Calculated properties

Compound & Space group & Case & Method & Remark & Result \\
\hline
SrMnBi2 & I-4m2 & +2.25% uniaxial strain along [110], other dimensions held & B3LYP & - & net magnetic moment μ 0.00 Bohr magnetons per atom \\
rhombohedral P$_2$Se$_3$ (diphosphorus triselenide) & R$\bar{3}$m & - & PET-OMat-S+D3(BJ) (machine-learned potential) & - & atomic volume 20.5 Å³/atom \\
GeSi4C5 & P3m1 & +1% biaxial strain in the (0001) plane & HSE06@PBE & - & calculated minimum direct band gap 3.780 eV \\
Sc2InAl2N5 & Immm & -1.5% uniaxial strain along [100] & PET-OMat-S (machine-learned potential) & - & E(ε) − E(0) 2.957 meV atom⁻¹; axial stress under uniaxial loading (tensile positive) -6.091 GPa \\
orthorhombic ordered SnCdSe$_{1.5}$Te$_{0.5}$ & Pmmm & (001) biaxial strain, ε = +0.75% & DFT (PBE) & - & near-Fermi-level density of states (DOS, window half-width ≈ 0.2 eV) 0.189 states/eV per atom; E(ε) − E(0) 0.728 meV atom⁻¹; average in-plane normal stress (+ tensile, − compressive) 0.626 GPa \\
YScSi2O7 & C2 & +2.4% biaxial strain in the (001) plane & DFT (PBEsol) & doubtful: two programs disagree under PBEsol & hole effective mass (harmonic mean over directions) 2.195 m_e \\
antifluorite dimagnesium germanide & Fm$\bar{3}$m & - & DFT (PBEsol) & - & atomic volume 21.4 Å³/atom \\
SnGe3Si2N8 & Pm & +1.6% biaxial strain in the (001) plane & DFT (PBEsol) & - & atomic volume 12.6 Å³/atom \\